Computed values

HSE06-D3(BJ)//r2SCAN+rVV10 gives the reaction O-H* + Ni(iPr-amd)2 → O-Ni(iPr-amd)* + HiPr-amd (first ligand exchange; iPr-amd = N,N'-diisopropylacetamidinato) on low-cristobalite SiO2(101) with 4.9 single silanol groups per square nanometre (surface cell area 1.63 nm²) (remark: r2SCAN+rVV10 missed its lab check on barriers; a spin crossing wasn't calculated; the path was followed in a higher electronic state; the saddle covers only part of the step) a transition-state energy relative to the adsorbed state of 0.63 eV, a transition-state energy relative to the separated reactants of -0.75 eV, a reverse reaction barrier relative to the adsorbed product state of 0.96 eV and a ΔE‡_overall, largest rise from any state to a subsequent one, desorption step included of 1.25 eV.